Calculated properties

With HSE12, we obtain for a HfCrAl4(001) slab [Pmma] (6.6 Å slab) a net spin moment of 0.56 μB/atom.